First-principles data

compound	space group	case	method	result
CoCuAs2P2	P-1, No. 2	periodic 2/2 multilayer	DFT-PBE	V/N 16.1 Å³/atom
NiCuAl intermetallic	P3m1, No. 156	-	PW91	density of states within about 0.4 eV of the Fermi energy 0.601 states/eV per atom